| compound | space group | functional | result |
|---|---|---|---|
| Nb4SiC3 | P63/mmc | r2SCAN meta-GGA | formation enthalpy -0.61 eV per atom |
| Ca<sub>2</sub>AcCuS<sub>4</sub> | Cmcm | HSE06 hybrid DFT | calculated E<sub>g</sub>^dir 2.40 eV; calculated E<sub>g</sub> (with SOC) 2.17 eV; calculated min. direct gap (incl. SOC) 2.40 eV |
| TiCuZnSn | Pmmm | r2SCAN meta-GGA | Cu quadrupolar coupling constant C<sub>Q</sub> (absolute value) 14.4 MHz; highest nuclear quadrupole resonance frequency of copper 7.44 MHz; V<sub>zz</sub> at the Zn nucleus 4.14 ×10²¹ V/m²; quadrupole asymmetry parameter for zinc 0.75; Zn quadrupolar coupling constant C<sub>Q</sub> (absolute value) 12.2 MHz; highest nuclear quadrupole resonance frequency of zinc 3.36 MHz |
| PdZn<sub>15</sub> | P-6m2 | r2SCAN meta-GGA | C<sub>abs</sub>/V of a small sphere in water (400–700 nm) 6.5 μm²/μm³; C<sub>abs</sub>/V of a small sphere in water (700–1350 nm) 3.5 μm²/μm³ |
| ScPtGaGe | Amm2 | r2SCAN meta-GGA | number of electrons in occupied 4p states per Ga atom 2.4; occupied Ga 4p band center relative to the Fermi level -4.27 eV; number of electrons in occupied 4s states per Ge atom 1.4; occupied Ge 4s band center relative to the Fermi level -9.69 eV; number of electrons in occupied 4p states per Ge atom 2.9; occupied Ge 4p band center relative to the Fermi level -4.38 eV |
| La<sub>5</sub>PdIn<sub>4</sub> | P4/mmm | r2SCAN meta-GGA | average Bader charge of La 1.21 e; average Bader charge of Pd -1.47 e; average Bader charge of In -1.14 e |
| K<sub>2</sub>PdICl<sub>3</sub> | Amm2 | r²SCAN+rVV10 | c-axis electron effective mass 0.39 m_0; electron effective mass m<sub>e</sub>* along the b direction 0.68 m_0; m<sub>e</sub>*[100] 6.3 m_0 |
| ZrCo<sub>2</sub>Ga<sub>3</sub> | P6/mmm | r2SCAN meta-GGA | average Bader charge of Zr 1.54 e; average Bader charge of Co -0.58 e; average Bader charge of Ga -0.13 e |
| LiGd<sub>2</sub>RhO<sub>6</sub> | P2<sub>1</sub>/c | r2SCAN meta-GGA | formation enthalpy -2.51 eV per atom |
| MgVRh<sub>2</sub> | P4/mmm | r2SCAN meta-GGA | stiffness coefficient c<sub>11</sub> 248 GPa; stiffness coefficient c<sub>12</sub> 132 GPa; stiffness coefficient c<sub>13</sub> 135 GPa; stiffness coefficient c<sub>33</sub> 207 GPa; stiffness coefficient c<sub>44</sub> 95.9 GPa; stiffness coefficient c<sub>66</sub> 90.6 GPa |
| ScZr<sub>2</sub>In<sub>3</sub> | Cmmm | r2SCAN meta-GGA | net magnetization 0.087 T; spin polarization of the density of states at the Fermi level 8 % |
| YNiCuGa2 | I-4m2 | r2SCAN meta-GGA | bare intraband plasma frequency ħω_p 5.88 eV; minimum unscreened plasma energy over polarizations 5.80 eV; lowest plasmon energy ħω_pl 14.29 eV; plasmonic quality factor −ε<sub>1</sub>/ε<sub>2</sub> at 633 nm 0.55; percentage of solar radiation absorbed by an opaque slab 35 %; daylight transmittance of a 10 nm film 41 % |
| Ga5P3Te3 | Pmm2 | r²SCAN+rVV10 | formation enthalpy -0.41 eV per atom |
| B<sub>2</sub>O<sub>3</sub>-I | - | GW (G₀W₀@r²SCAN) | calculated E<sub>g</sub>^dir 10.55 eV; QP renormalization factor Z<sub>VBM</sub> 0.81; quasiparticle weight at the conduction band minimum 0.85 |
| Sr3BiP | Pnma | r²SCAN+rVV10 | E<sub>hull</sub> 0.0 meV atom⁻¹; cohesive energy per atom 3.61 eV per atom; calculated density 4.53 g/cm^3; DFT+SOC formation energy -1.211 eV per atom |
| Y3Zr2NbN6 | C2/m | r2SCAN meta-GGA | width of the hyperbolic region 0.00 eV; mean imaginary part of the interband dielectric function from 800 to 2500 nm 26 |